Task: estimate the r2SCAN+rVV10 result for an O atom (in Cl3H2HfO3Zr; bonded to Zr and Hf) of the adsorbed product of the step Hf-O-H* + ZrCl4 → Hf-O-ZrCl3* + HCl (earlier: HfCl4 binds at O-H and loses Cl as HCl, then H2O replaces the grafted group's Cl with OH, releasing HCl (three times)) on (101) surface of α-cristobalite SiO₂ with a single-silanol density of 4.9 nm⁻² (adsorbate coverage of 0.61 per nm²) (remark: the product may have lower forms).
Answer: r(O-Zr) 1.95 Å, r(O-Hf) 1.97 Å and height above the topmost non-hydrogen atom of the adsorbate-free surface 1.7 Å